Simulation summary

Q: What does r²SCAN give for Hf₃TaBi₂As₂ (P3m1, No. 156) (constrained to the Hf₃ZrBi₂As₂ lattice)?
A: The density of states within about 0.2 eV of the Fermi level is 0.363 states/eV per atom, the shear modulus (Hill average) is 52.23 GPa, the Young's modulus (Hill average) is 133.9 GPa, the elastic constant C11 is 146.9 GPa, the elastic constant C12 is 74.44 GPa and the elastic constant C13 is 79.67 GPa.

Q: What does LDA+SOC give for Hf3Pd2Al3 (P-62m)?
A: The density of states within about 0.2 eV of the Fermi level is 0.582 states/eV per atom.

Task: estimate the r²SCAN result for RuCo₅Al₄ (P4/mmm, No. 123) (pressurized to 5 GPa).
Answer: density of states within about 0.2 eV of the Fermi level 0.430 states/eV per atom, spin polarisation near the Fermi level 2.78 % and largest spin moment on one atom 1.392 μB

Q: What does GAM give for Nb₅W₄Co (P4/mmm, No. 123) (remark: not the ground state; doubtful)?
A: The density of states within about 0.2 eV of the Fermi level is 0.823 states/eV per atom.